Simulation summary

compound & symmetry & method & remark & bulk modulus [GPa] \\
\hline
Co4Sb3AsS4 & R3 & PET-OMat-S+D3(BJ) (machine-learned potential) & - & 136 \\
NbFeBa2O6 & P4/mmm & GGA-PBEsol & not the ground state & 135 \\
In5P4As & R3m & GFN1-xTB (tight binding) & - & 65 \\
Sn2KRbO3 & R-3m & PBE+D3(BJ) & - & 30 \\
Zn3Mg2O5 & R3m & GGA-PBE & - & 123 \\
AlCuLi6 & P-6m2 & vdW-DF-C09 & - & 27 \\
NiPtGeSi & P21/m & MACE-MPA-0 (machine-learned potential) & - & 146 \\
VTaTi2Ge4Si4 & C222 & PET-OMat-S (machine-learned potential) & - & 142 \\
In3PSb2 & Imm2 & GGA-PBEsol & - & 49 \\
MnFe2Co2 & Immm & MEAM (force field) & - & 184 \\
PbB2C2 & I4/mcm & GGA-PBEsol & - & 123 \\
SnGe2SiO8 & P2 & SevenNet-0 (machine-learned potential) & - & 209 \\
Ga2Al3As3Sb2 & Cm & PET-OMAD-S (machine-learned potential) & - & 58 \\
Al2AsSb & Cm & GGA-PBEsol & - & 73 \\
In4Te5S & Cm & GGA-PBEsol & - & 22 \\
VTiTaHfSi8 & Cm & PET-MAD-S 1.6 (machine-learned potential) & - & 139 \\